formula; case; method; remark; standard Gibbs energy change (ΔG°, 25 °C) [kJ/mol]
the aqueous conversion of [Cu(C4H5NO4)(H2O)3] (octahedral, doublet, ligand bound by 1 amine N and 2 carboxyl O) to [Cu(C4H5NO4)(H2O)] (square planar, doublet, ligand bound by 1 amine N and 2 carboxyl O); "balanced by liquid water; ligand, in any protonation state: iminodiacetate"; LC-ωPBE-D3(BJ)/SMD//B3LYP-D4 with no outer waters; not checked against measurements; -6.6
aqueous conversion of [W(OH)4(H2O)2] (distorted octahedral, triplet) to [WO(OH)2(H2O)3] (octahedral, singlet); balanced by liquid water; PBE0-D3(BJ)/SMD//B3LYP-D4 with no outer waters; not checked against measurements; 51.4